{"formula": "Si0.5Ge0.5(100)-(2×1), with one H on each dimer atom", "case": "band of the wag of CH2 bonded to C and N (3 modes per cell) at the reacting site after the step Si-H* + Hf(NEtMe)4 → Si-Hf(NEtMe)3* + HNEtMe, 1.2 nm² cell", "xc": "DFT-PBEsol", "remark": "not checked against measurements; one random arrangement of the alloy; the product may have lower forms; rough, from few k-points", "total in-plane IR intensity per cell (both components added) [km/mol]": 45}